Calculated properties

According to RPBE, diffusion of the interstitial O along the coincidence interface of tetragonal MoSi2(110) with N-terminated TiN(111) (commensurate 4:9 interface supercell, rotated 0.1°, TiN strained 0.9%/0.6%) (remark: the same calculation in r2SCAN missed its lab check; an idealized interface) has a segregation energy relative to the same defect in bulk MoSi2 (negative = favourable) of -3.26 eV. According to PBEsol, diffusion of the pair of substitutional Cl and a vacancy on Si sites along the coincidence interface of tetragonal MoSi2(110) with Si-terminated 3C-SiC(111) (commensurate 4:9 interface supercell, rotated 0.1°, SiC strained -2%/-2.3%) (remark: the same calculation in r2SCAN missed its lab check; an idealized interface) has a segregation energy relative to the same defect in bulk MoSi2 (negative = favourable) of -2.73 eV.